Relaxed structures from a DFT study of these cases:
- an O vacancy with 2 N in place of 2 O beside it near the interface of Al2O3 on GaN(0001)
- an O vacancy near the interface of Al2O3 on GaN(0001)

They can include metastable forms and reference structures, such as a clean host or a free molecule. Learned potentials proposed many of the starting structures, and made any amorphous part.

A periodic cell (Al52Ga75H4N77O76, charge +4), relaxed in r2SCAN:
284
Lattice="11.4785 0 0 -0.4415 11.47 0 -0.3313 -0.3754 23.6772" pbc="T T T"
N 3.422 0.887 0.016
N 5.585 3.237 0.004
N 2.527 4.013 0.134
N 10.945 4.798 0.12
N 7.842 5.5 0.076
N 0.794 10.098 0.111
N 0.334 1.693 0.22
N 8.731 2.452 0.151
N 4.736 6.273 0.211
N 6.947 8.552 0.165
N 3.876 9.346 0.204
N 6.531 0.165 0.254
N 1.666 7.065 0.288
N 10.029 7.841 0.333
N 9.146 10.894 0.308
Ga 5.162 1.479 0.72
Ga 2.151 2.199 0.748
Ga 7.351 3.734 0.726
Ga 10.475 3.021 0.789
Ga 4.311 4.47 0.803
Ga 1.205 5.247 0.837
Ga 9.575 6.003 0.832
Ga 6.542 6.755 0.818
Ga 5.648 9.822 0.843
Ga 2.547 10.627 0.803
Ga 10.954 11.351 0.847
Ga 8.289 0.727 0.889
Ga 3.457 7.564 0.871
Ga 0.33 8.354 0.886
Ga 8.668 9.09 0.921
N 5.188 1.437 2.697
N 2.115 2.199 2.709
N 10.506 2.974 2.74
N 7.397 3.727 2.71
N 2.546 10.615 2.749
N 8.289 0.686 2.81
N 4.312 4.486 2.754
N 1.225 5.26 2.778
N 9.613 6.01 2.778
N 6.53 6.783 2.767
N 3.434 7.555 2.798
N 0.352 8.326 2.813
N 8.718 9.086 2.837
N 5.644 9.844 2.778
N 10.955 11.373 2.777
Ga 6.509 0.17 3.386
Ga 3.434 0.931 3.37
Ga 0.352 1.699 3.383
Ga 8.736 2.481 3.388
Ga 5.643 3.21 3.364
Ga 2.549 3.975 3.388
Ga 10.941 4.746 3.414
Ga 7.845 5.499 3.389
Ga 4.764 6.269 3.393
Ga 1.671 7.037 3.43
Ga 10.054 7.796 3.418
Ga 6.954 8.565 3.433
Ga 3.872 9.347 3.405
Ga 0.797 10.109 3.433
Ga 9.182 10.876 3.422
N 6.527 0.156 5.337
N 3.43 0.918 5.328
N 0.354 1.685 5.344
N 8.759 2.462 5.348
N 5.652 3.212 5.328
N 7.863 5.511 5.345
N 2.55 3.975 5.356
N 10.952 4.742 5.374
N 4.769 6.278 5.351
N 1.676 7.032 5.383
N 10.068 7.791 5.373
N 6.974 8.571 5.379
N 3.878 9.338 5.357
N 0.797 10.095 5.38
N 9.2 10.861 5.367
Ga 8.305 0.665 5.943
Ga 5.196 1.424 5.939
Ga 4.325 4.49 5.945
Ga -0.077 -0.094 6
Ga 2.113 2.186 5.974
Ga 10.526 2.958 5.996
Ga 7.424 3.729 5.95
Ga 1.232 5.251 6.003
Ga 9.624 6.011 5.995
Ga 6.54 6.781 5.971
Ga 3.445 7.553 5.977
Ga 0.349 8.309 5.998
Ga 8.753 9.076 5.987
Ga 5.642 9.846 5.978
Ga 2.561 10.609 5.991
N 8.322 0.648 7.893
N 5.191 1.41 7.891
N 2.114 2.177 7.947
N 7.44 3.729 7.909
N 4.332 4.497 7.916
N 6.553 6.79 7.933
N 8.775 9.069 7.95
N 5.644 9.839 7.942
N -0.055 -0.108 7.969
N 10.553 2.952 7.984
N 1.236 5.252 7.996
N 9.633 6 7.972
N 3.45 7.552 7.95
N 0.358 8.297 7.961
N 2.565 10.596 7.958
Ga 5.666 3.189 8.441
Ga 6.552 0.169 8.499
Ga 8.758 2.425 8.496
Ga 2.574 3.954 8.52
Ga 4.791 6.288 8.512
Ga 6.999 8.584 8.531
Ga 3.437 0.909 8.56
Ga 0.374 1.65 8.623
Ga 10.944 4.745 8.615
Ga 7.859 5.514 8.562
Ga 1.691 7.053 8.57
Ga 10.08 7.78 8.596
Ga 3.883 9.332 8.576
Ga 0.81 10.066 8.597
Ga 9.207 10.862 8.56
N 6.554 0.198 10.44
N 8.762 2.422 10.431
N 5.678 3.166 10.38
N 3.415 0.91 10.542
N 2.613 3.943 10.506
N 4.809 6.284 10.506
N 7.007 8.619 10.488
N 9.229 10.87 10.517
N 7.827 5.517 10.556
N 1.716 7.043 10.576
N 10.083 7.75 10.57
N 3.88 9.317 10.595
N 0.835 10.006 10.563
N 0.378 1.621 10.674
N 10.958 4.748 10.693
Ga 4.425 4.461 10.914
Ga 5.207 1.419 11.035
Ga 7.428 3.682 10.954
Ga 1.319 5.233 11.042
Ga 5.682 9.911 11.023
Ga 10.472 2.905 11.082
Ga 6.543 6.857 11.142
Ga 3.494 7.513 11.122
Ga 8.784 9.105 11.092
Ga 8.314 0.653 11.162
Ga 2.142 2.202 11.195
Ga 0.347 8.25 11.248
Ga 2.543 10.604 11.207
Ga -0.502 11.239 11.242
Ga 9.553 6.02 11.273
H 8.321 0.622 12.709
O 7.305 3.271 12.785
O 4.723 4.345 12.799
O 5.03 1.518 12.922
O 1.895 5.445 12.896
O 8.988 9.009 12.945
O 5.431 10.185 12.864
O 10.199 2.821 12.992
O 6.523 7.453 12.954
O -0.213 10.57 12.998
O 8.993 6.147 13.135
O 2.568 10.96 13.109
O 1.89 2.658 13.155
O 0.184 7.824 13.191
N 4.097 7.393 13.52
Al 5.725 3.042 13.551
Al 3.371 4.939 13.69
Al 8.157 7.67 13.721
Al 8.636 2.892 13.843
Al 4.252 11.229 13.777
Al 0.224 2.886 13.915
Al 0.738 6.315 13.895
Al 5.476 8.734 13.867
Al 10.514 9.231 14.025
Al 1.072 11.209 14.181
O -0.285 4.86 14.326
O 0.163 1.125 14.491
N 3.759 6.628 14.46
Al 2.616 2.422 14.794
Al 9.533 5.657 14.799
O 8.516 1.439 14.887
O 3.712 3.802 15.05
O 9.562 7.71 15.042
O 6.936 8.646 15.018
O 4.356 9.592 14.997
O 8.761 4.099 15.086
O 5.352 0.614 15.168
O 6.402 3.062 15.232
O 9.461 10.4 15.206
Al 10.106 0.664 15.258
O 0.642 9.861 15.265
O 2.758 0.802 15.39
O 1.145 3.177 15.556
O 1.374 6.178 15.573
Al 6.891 1.254 15.709
O 7.444 6.07 15.953
Al 8.031 9.78 15.969
Al 0.277 4.848 16.2
Al 7.367 4.308 16.305
Al 2.896 6.673 16.262
O 10.318 5.859 16.461
Al 6.789 7.556 16.502
O 7.132 11.125 16.572
Al 4.402 0.883 16.654
O 2.55 8.32 16.748
Al 4.072 9.288 16.662
O 10.488 1.569 16.756
Al 4.319 4.013 16.785
Al 1.008 9.295 16.864
Al 0.664 2.19 17.03
Al 9.712 7.477 16.951
O 8.154 8.461 17.174
O 6.089 1.506 17.334
O 3.72 2.44 17.308
O 3.248 5.342 17.335
O 5.238 7.98 17.286
O 10.865 8.776 17.385
O 5.893 4.48 17.451
O 3.946 10.795 17.55
O 0.16 3.791 17.651
O 8.605 3.927 17.698
Al 9.536 2.472 17.986
Al 7.094 0.381 18.139
O 1.563 1.478 18.326
O 1.515 9.912 18.494
O 8.526 1.182 18.665
O 9.642 6.882 18.731
Al 8.996 5.202 18.927
Al 10.351 9.462 18.984
Al 3.314 2.36 19.106
Al 5 7.665 19.116
O -0.609 11.134 19.223
Al 1.577 0.01 19.332
Al 5.829 4.616 19.304
O 1.543 6.64 19.308
O 8.728 10.132 19.329
O 5.917 10.759 19.292
O 10.569 2.23 19.421
O 2.158 3.748 19.383
Al 2.856 5.39 19.437
O 4.584 5.996 19.423
O 3.668 8.795 19.387
Al 0.323 3.521 19.513
Al 4.094 10.637 19.467
Al 1.826 8.446 19.634
Al 9.859 0.547 19.695
O 3.42 0.601 19.656
O 4.81 3.227 19.726
O 10.603 4.865 19.716
O 7.47 5.109 19.799
Al -0.311 6.641 19.805
O 6.501 8.069 19.843
O -0.03 8.453 19.949
Al 7.165 9.646 19.856
O 1.554 -0.269 21.188
O 2.97 5.212 21.342
O 9.31 0.641 21.403
O 6.718 2.06 21.364
O 0.543 3.586 21.37
O 1.943 8.643 21.439
O 3.933 10.578 21.359
O 3.37 2.299 21.563
Al 5.238 2.919 21.643
O 8.926 3.847 21.629
O 5.745 4.77 21.564
O 10.773 6.382 21.575
O 7.287 9.712 21.613
O 8.017 6.918 21.72
O 4.809 7.646 21.701
Al 3.157 0.463 21.762
Al 7.56 5.114 21.762
O 10.066 9.295 21.788
Al 2.229 3.67 21.947
Al 10.585 4.542 21.898
Al 6.623 8.06 21.93
Al 0.448 9.633 21.897
Al 8.321 2.133 21.96
Al 4.438 5.905 22.046
Al 3.592 8.964 22.042
Al 9.617 7.556 22.199
Al 8.772 10.489 22.174
H 6.236 -0.226 22.91
H -0.009 1.301 22.876
H 1.324 6.714 22.945

A periodic cell (Al52Ga75H4N77O76, charge +2), relaxed in r2SCAN:
284
Lattice="11.4785 0 0 -0.4415 11.47 0 -0.3313 -0.3754 23.6772" pbc="T T T"
N 3.405 0.887 0.009
N 5.575 3.237 0.018
N 2.511 4.018 0.114
N 10.929 4.798 0.101
N 7.83 5.498 0.076
N 0.781 10.101 0.093
N 0.321 1.693 0.22
N 8.719 2.453 0.154
N 4.718 6.279 0.199
N 6.931 8.551 0.155
N 3.865 9.351 0.188
N 6.517 0.167 0.259
N 1.651 7.069 0.279
N 10.014 7.839 0.328
N 9.133 10.896 0.306
Ga 5.145 1.482 0.716
Ga 2.142 2.205 0.735
Ga 7.336 3.735 0.725
Ga 10.461 3.025 0.782
Ga 4.295 4.472 0.789
Ga 1.19 5.245 0.818
Ga 9.561 5.999 0.822
Ga 6.528 6.751 0.806
Ga 5.635 9.822 0.837
Ga 2.531 10.63 0.79
Ga 10.942 11.349 0.841
Ga 8.277 0.728 0.89
Ga 3.444 7.569 0.858
Ga 0.315 8.358 0.873
Ga 8.654 9.089 0.914
N 5.176 1.433 2.701
N 2.105 2.197 2.705
N 10.494 2.972 2.74
N 7.387 3.724 2.717
N 4.299 4.485 2.749
N 2.535 10.613 2.745
N 8.276 0.683 2.814
N 1.214 5.258 2.766
N 9.602 6.008 2.775
N 6.519 6.782 2.762
N 3.422 7.556 2.789
N 0.339 8.325 2.804
N 8.705 9.084 2.836
N 5.632 9.842 2.775
N 10.942 11.369 2.778
Ga 6.497 0.166 3.394
Ga 3.423 0.927 3.374
Ga 0.342 1.697 3.383
Ga 8.725 2.476 3.396
Ga 5.631 3.207 3.366
Ga 2.537 3.974 3.387
Ga 10.932 4.745 3.413
Ga 7.835 5.496 3.391
Ga 4.752 6.268 3.391
Ga 1.659 7.034 3.423
Ga 10.043 7.793 3.42
Ga 6.94 8.562 3.437
Ga 3.862 9.345 3.407
Ga 0.788 10.104 3.434
Ga 9.168 10.873 3.429
N 6.518 0.147 5.347
N 3.425 0.91 5.336
N 0.345 1.679 5.347
N 5.644 3.203 5.332
N 7.854 5.505 5.349
N 4.758 6.274 5.347
N 8.748 2.45 5.358
N 2.541 3.969 5.355
N 10.945 4.736 5.371
N 1.666 7.024 5.373
N 10.06 7.788 5.377
N 6.96 8.57 5.383
N 3.873 9.332 5.359
N 0.79 10.085 5.382
N 9.183 10.857 5.378
Ga 8.286 0.658 5.978
Ga 5.192 1.416 5.962
Ga 2.107 2.179 5.985
Ga 10.515 2.956 6.005
Ga 7.416 3.722 5.965
Ga 4.319 4.486 5.952
Ga 1.225 5.249 6.016
Ga 9.619 6.003 6.006
Ga 6.529 6.777 5.981
Ga 3.431 7.548 5.987
Ga 0.347 8.297 6.014
Ga 8.739 9.068 6.003
Ga 5.631 9.842 6.01
Ga 2.556 10.598 6.005
Ga 10.95 11.366 6.004
N 8.293 0.638 7.937
N 5.195 1.399 7.915
N 7.439 3.716 7.919
N 4.333 4.492 7.912
N 6.545 6.784 7.933
N 3.432 7.546 7.942
N -0.067 -0.125 7.965
N 2.111 2.163 7.955
N 10.54 2.95 7.983
N 1.234 5.246 7.999
N 9.634 5.989 7.975
N 0.363 8.278 7.974
N 8.761 9.058 7.96
N 5.632 9.836 7.976
N 2.565 10.578 7.965
Ga 8.757 2.417 8.535
Ga 5.662 3.187 8.464
Ga 2.576 3.952 8.529
Ga 4.772 6.296 8.531
Ga 6.526 0.153 8.595
Ga 3.441 0.887 8.571
Ga 0.354 1.641 8.615
Ga 7.855 5.508 8.572
Ga 1.699 7.035 8.637
Ga 10.079 7.772 8.606
Ga 6.983 8.572 8.569
Ga 3.873 9.301 8.631
Ga 0.809 10.053 8.606
Ga 9.196 10.851 8.578
Ga 10.951 4.739 8.651
N 5.685 3.169 10.397
N 3.427 0.874 10.548
N 8.774 2.404 10.475
N 2.634 3.923 10.494
N 7.835 5.504 10.543
N 4.783 6.305 10.475
N 6.992 8.597 10.518
N 9.217 10.86 10.526
N 6.504 0.181 10.578
N 0.35 1.606 10.629
N 1.728 7.011 10.633
N 10.087 7.754 10.563
N 3.869 9.273 10.617
N 0.84 10 10.562
N 10.975 4.74 10.708
Ga 4.435 4.487 10.934
Ga 7.44 3.679 10.976
Ga 5.163 1.468 11.118
Ga 2.127 2.168 11.101
Ga 10.488 2.908 11.139
Ga 1.356 5.194 11.143
Ga 8.773 9.088 11.093
Ga 8.311 0.636 11.22
Ga 6.517 6.809 11.159
Ga 5.651 9.846 11.152
Ga 2.563 10.562 11.224
Ga -0.501 11.228 11.235
Ga 9.56 6.028 11.288
Ga 3.501 7.483 11.341
Ga 0.357 8.238 11.259
O 4.962 4.699 12.742
H 8.348 0.568 12.764
O 7.373 3.28 12.807
O 8.943 9.037 12.944
O 4.747 2.034 12.958
O 1.927 2.354 13.004
O 1.997 5.245 12.965
O 6.461 7.315 12.964
O 5.356 9.871 12.988
O -0.196 10.599 12.995
O 10.334 2.832 13.08
O 8.952 6.225 13.08
O 2.625 10.895 13.129
O 0.178 7.879 13.169
N 3.488 7.422 13.408
Al 5.78 3.374 13.614
Al 3.655 5.385 13.683
Al 8.06 7.701 13.691
Al 0.963 6.424 13.849
Al 0.431 2.685 13.924
Al 8.729 3.021 13.902
Al 5.179 8.253 13.957
Al 10.503 9.241 13.987
Al 4.21 10.759 14.007
Al 3.332 2.183 14.082
O -0.265 5.164 14.212
Al 1.111 11.209 14.205
O 0.251 1.031 14.612
Al 9.671 5.823 14.72
O 3.895 3.776 14.841
N 4.228 6.717 14.807
O 8.601 1.532 14.893
O 5.403 0.576 14.981
O 8.729 4.338 15.042
O 9.47 7.717 15.039
O 6.884 8.51 15.043
O 2.918 0.869 15.233
O 6.512 3.108 15.232
O 4.311 9.439 15.162
O 9.462 10.397 15.155
Al 10.132 0.656 15.293
O 0.697 9.856 15.281
O 1.043 3.311 15.449
Al 6.919 1.274 15.595
O 1.448 6.231 15.555
Al 8.002 9.752 15.858
Al 0.308 4.892 16.086
Al 2.968 6.674 16.225
Al 7.425 4.364 16.37
O 7.151 11.142 16.446
Al 4.4 0.896 16.531
O 10.378 5.905 16.476
Al 4.278 4.001 16.64
O 7.629 6.138 16.569
Al 6.786 7.616 16.64
O 10.54 1.568 16.761
Al 4.025 9.236 16.838
Al 0.741 2.257 16.882
O 2.527 8.259 16.888
Al 0.986 9.229 16.867
Al 9.603 7.443 16.96
O 6.087 1.47 17.21
O 8.15 8.615 17.21
O 3.754 2.44 17.256
O 3.235 5.304 17.334
O 5.844 4.435 17.386
O 5.255 8.027 17.436
O 10.832 8.74 17.371
O 3.917 10.846 17.534
O 0.194 3.806 17.629
O 8.623 3.867 17.699
Al 7.109 0.365 18.026
Al 9.592 2.447 17.971
O 1.586 1.467 18.208
O 1.494 9.914 18.485
O 8.538 1.148 18.61
O 9.594 6.913 18.764
Al 8.953 5.223 18.855
Al 10.326 9.455 18.948
Al 3.311 2.361 19.005
Al 5.801 4.596 19.201
Al 4.991 7.674 19.219
O 5.919 10.786 19.234
O -0.625 11.134 19.178
Al 1.553 0.034 19.269
Al 2.845 5.376 19.346
O 1.526 6.64 19.315
O 10.569 2.22 19.442
O 2.159 3.72 19.391
O 4.579 5.99 19.425
O 3.665 8.843 19.397
O 8.735 10.142 19.416
Al 4.087 10.693 19.45
Al 0.309 3.535 19.457
Al 1.809 8.452 19.61
Al 9.85 0.539 19.688
O 3.39 0.635 19.663
O 4.805 3.215 19.712
O 10.562 4.869 19.695
O 7.431 5.088 19.767
Al -0.337 6.644 19.782
O 6.506 8.099 19.912
Al 7.146 9.69 19.869
O -0.05 8.47 19.954
O 1.528 -0.254 21.161
O 0.528 3.601 21.344
O 2.953 5.218 21.318
O 9.302 0.653 21.405
O 6.698 2.049 21.381
O 1.932 8.658 21.424
O 3.931 10.607 21.351
O 3.38 2.311 21.605
Al 5.218 2.926 21.618
O 8.9 3.846 21.628
O 5.728 4.764 21.598
O 10.761 6.383 21.564
O 7.246 9.751 21.636
Al 3.134 0.485 21.733
Al 7.533 5.107 21.731
O 8.001 6.91 21.723
O 4.781 7.65 21.672
O 10.045 9.29 21.806
Al 2.217 3.678 21.905
Al 10.566 4.542 21.856
Al 6.615 8.071 21.909
Al 0.427 9.637 21.857
Al 8.306 2.135 21.957
Al 4.414 5.899 22.023
Al 3.576 8.986 22.019
Al 9.603 7.549 22.189
Al 8.758 10.496 22.164
H 6.226 -0.223 22.915
H -0.023 1.301 22.876
H 1.31 6.716 22.936

A periodic cell (Al52Ga75H4N77O76, charge +3, net moment 1 μB), relaxed in r2SCAN:
284
Lattice="11.4785 0 0 -0.4415 11.47 0 -0.3313 -0.3754 23.6772" pbc="T T T"
N 7.844 5.503 0.046
N 0.781 10.088 0.049
N 8.732 2.461 0.137
N 2.523 4.013 0.086
N 10.944 4.791 0.112
N 6.527 0.175 0.238
N 0.33 1.69 0.191
N 4.735 6.27 0.183
N 6.943 8.555 0.158
N 3.885 9.363 0.196
N 1.673 7.068 0.265
N 10.026 7.838 0.327
N 9.134 10.887 0.309
Ga 5.154 1.486 0.681
Ga 2.148 2.202 0.704
Ga 7.35 3.743 0.69
Ga 10.476 3.016 0.767
Ga 4.301 4.476 0.769
Ga 1.21 5.249 0.801
Ga 9.57 5.999 0.808
Ga 6.542 6.753 0.786
Ga 3.466 7.575 0.838
Ga 0.332 8.357 0.848
Ga 5.651 9.831 0.83
Ga 2.532 10.631 0.753
Ga 10.954 11.343 0.798
Ga 8.287 0.736 0.865
Ga 8.663 9.084 0.906
N 5.187 1.448 2.669
N 2.117 2.208 2.673
N 10.509 2.976 2.72
N 7.393 3.734 2.684
N 4.311 4.495 2.728
N 1.231 5.268 2.749
N 6.527 6.787 2.745
N 2.544 10.625 2.716
N 10.958 11.378 2.739
N 8.287 0.694 2.788
N 9.612 6.013 2.757
N 3.44 7.563 2.775
N 0.358 8.332 2.782
N 8.719 9.09 2.823
N 5.644 9.854 2.77
Ga 3.433 0.941 3.336
Ga 0.359 1.701 3.347
Ga 5.641 3.219 3.337
Ga 6.508 0.185 3.36
Ga 8.734 2.49 3.355
Ga 2.552 3.981 3.357
Ga 10.946 4.752 3.378
Ga 7.843 5.503 3.361
Ga 4.763 6.275 3.372
Ga 1.677 7.046 3.399
Ga 10.06 7.801 3.384
Ga 6.954 8.567 3.405
Ga 3.868 9.357 3.377
Ga 0.798 10.117 3.395
Ga 9.187 10.886 3.385
N 6.529 0.173 5.314
N 3.434 0.937 5.302
N 0.368 1.695 5.311
N 8.757 2.473 5.314
N 5.652 3.225 5.309
N 2.56 3.987 5.325
N 10.959 4.752 5.336
N 7.863 5.518 5.321
N 4.769 6.288 5.344
N 10.078 7.804 5.34
N 3.874 9.348 5.344
N 0.8 10.109 5.344
N 9.209 10.877 5.333
N 1.684 7.045 5.362
N 6.979 8.576 5.353
Ga 8.313 0.677 5.912
Ga 5.197 1.438 5.925
Ga 10.529 2.964 5.947
Ga 7.426 3.734 5.928
Ga 4.325 4.497 5.936
Ga 6.546 6.789 5.947
Ga 8.762 9.092 5.945
Ga 5.652 9.857 5.934
Ga -0.069 -0.08 5.972
Ga 2.121 2.208 5.958
Ga 1.24 5.257 5.966
Ga 9.63 6.023 5.953
Ga 3.447 7.563 5.967
Ga 0.357 8.329 5.964
Ga 2.554 10.633 5.959
N -0.038 -0.087 7.94
N 8.335 0.657 7.863
N 5.196 1.424 7.883
N 2.128 2.222 7.934
N 10.555 2.954 7.913
N 7.444 3.73 7.888
N 4.335 4.506 7.92
N 1.243 5.26 7.948
N 9.641 6.021 7.919
N 6.564 6.797 7.918
N 0.369 8.331 7.93
N 8.787 9.093 7.902
N 5.663 9.849 7.894
N 2.554 10.636 7.927
N 3.451 7.563 7.984
Ga 6.568 0.175 8.464
Ga 8.779 2.431 8.469
Ga 5.674 3.2 8.452
Ga 10.946 4.739 8.55
Ga 7.881 5.512 8.526
Ga 4.816 6.28 8.496
Ga 1.647 7.046 8.532
Ga 10.088 7.806 8.546
Ga 7.023 8.6 8.492
Ga 3.894 9.398 8.501
Ga 9.229 10.879 8.534
Ga 3.431 0.943 8.558
Ga 0.384 1.682 8.59
Ga 2.57 3.993 8.559
Ga 0.814 10.094 8.602
N 6.575 0.175 10.397
N 8.793 2.414 10.403
N 5.686 3.183 10.396
N 7.058 8.627 10.441
N 3.406 0.952 10.54
N 10.945 4.73 10.528
N 7.858 5.503 10.516
N 10.107 7.783 10.499
N 3.886 9.395 10.511
N 9.275 10.889 10.49
N 0.402 1.676 10.601
N 2.6 4.025 10.566
N 4.825 6.309 10.566
N 1.673 7.051 10.573
N 0.838 10.051 10.588
Ga 3.455 7.59 10.753
Ga 7.466 3.672 10.945
Ga 5.225 1.392 10.991
Ga 4.419 4.468 10.995
Ga 5.718 9.885 10.988
Ga 8.333 0.648 11.124
Ga 10.498 2.924 11.075
Ga 1.229 5.267 11.139
Ga 9.618 6.018 11.141
Ga 6.622 6.864 11.1
Ga 8.836 9.131 11.084
Ga -0.026 -0.123 11.229
Ga 2.137 2.256 11.23
Ga 2.549 10.651 11.242
Ga 0.338 8.297 11.261
H 8.347 0.569 12.659
O 7.475 3.21 12.769
O 4.909 4.239 12.841
O 5.488 9.918 12.822
O 5.207 1.342 12.86
O 6.821 7.366 12.891
O 10.397 2.935 13.022
O 0.892 5.31 12.987
O 9.486 6.268 13.009
O 9.169 9.108 12.956
O 1.841 2.67 13.111
O 2.648 10.918 13.134
O -0.158 11.014 13.075
O 0.161 8.111 13.193
Al 5.896 2.835 13.471
Al 8.452 7.662 13.654
Al 0.373 3.736 13.75
Al 4.359 11.005 13.769
Al 8.81 2.826 13.853
Al 5.672 8.499 13.913
Al -0.183 6.505 13.95
Al 10.721 9.557 13.954
Al 4.409 5.186 14.173
Al 1.672 -0.081 14.331
Al 2.602 2.626 14.723
O 8.599 1.289 14.751
O 10.78 4.901 14.769
N 5.12 6.76 14.8
N 3.708 6.664 14.914
O 7.161 8.613 14.927
O 4.403 9.393 14.894
O 5.481 0.385 15.139
O 9.664 7.343 15.134
O 0.397 0.986 15.211
O 6.364 2.878 15.176
O 3.839 3.845 15.164
O 8.607 3.892 15.2
O 0.751 9.903 15.241
O 2.968 1.003 15.273
O 9.546 10.298 15.259
Al 10.141 0.586 15.396
O 1.159 3.42 15.441
Al 9.177 5.522 15.361
Al 6.985 1.111 15.64
O 0.896 6.394 15.767
O 7.468 5.878 15.984
Al 8.091 9.685 16.029
Al 2.512 6.687 16.307
Al 6.628 7.401 16.272
Al 7.193 4.067 16.385
Al 0.142 4.871 16.37
Al 4.443 0.912 16.552
Al 4.05 9.223 16.59
O 7.261 11.086 16.605
Al 0.517 2.017 16.777
O 2.489 8.355 16.833
O 10.22 1.536 16.868
Al 4.123 4.042 16.926
Al 0.984 9.354 16.889
O 9.982 5.728 17.03
Al 9.706 7.52 17.109
O 8.081 8.281 17.123
O 6.151 1.476 17.244
O 5.275 8.038 17.295
O 3.741 2.403 17.401
O 5.753 4.481 17.448
O 2.993 5.35 17.416
O 10.844 8.836 17.427
O 3.915 10.786 17.438
O 0.07 3.623 17.606
O 8.417 3.82 17.784
Al 7.091 0.351 18.129
Al 9.418 2.444 18.119
O 1.394 1.383 18.165
O 1.521 9.939 18.522
Al 9.062 5.303 18.74
O 8.418 1.165 18.837
O 9.678 7.182 18.982
Al 5.008 7.678 19.056
Al 10.248 9.33 19.114
Al 3.375 2.36 19.172
O 5.839 10.747 19.244
Al 1.481 0.026 19.281
Al 5.853 4.667 19.317
O 1.525 6.675 19.342
O 8.636 10.1 19.315
O -0.683 11.032 19.314
Al 0.291 3.459 19.439
O 2.148 3.7 19.393
Al 2.811 5.396 19.393
O 4.561 6.009 19.386
O 3.675 8.796 19.376
Al 4.018 10.634 19.369
O 10.497 2.207 19.522
O 3.359 0.608 19.618
O 10.64 4.925 19.603
Al 1.865 8.477 19.638
Al 9.819 0.498 19.73
O 4.862 3.244 19.747
O 7.519 5.215 19.721
Al -0.269 6.673 19.885
O 6.457 8.071 19.899
Al 7.076 9.664 19.87
O 0.051 8.523 20.088
O 1.533 -0.264 21.168
O 0.521 3.594 21.333
O 2.971 5.208 21.31
O 3.922 10.6 21.315
O 9.296 0.617 21.446
O 6.72 2.059 21.384
O 3.368 2.297 21.511
O 5.773 4.805 21.51
O 1.995 8.639 21.455
Al 5.251 2.932 21.624
O 8.925 3.855 21.601
O 10.767 6.355 21.611
O 7.211 9.745 21.629
Al 3.134 0.452 21.706
Al 7.587 5.143 21.688
O 8.001 6.934 21.729
O 4.797 7.649 21.727
O 9.989 9.272 21.762
Al 0.435 9.596 21.794
Al 8.333 2.132 21.936
Al 2.213 3.669 21.882
Al 10.58 4.524 21.891
Al 6.599 8.063 21.905
Al 4.433 5.913 22.009
Al 3.618 8.992 22.026
Al 9.595 7.544 22.191
Al 8.722 10.471 22.177
H -0.017 1.295 22.847
H 6.237 -0.225 22.893
H 1.341 6.723 22.922
N 3.085 0.518 23.657
N 5.246 2.875 23.656
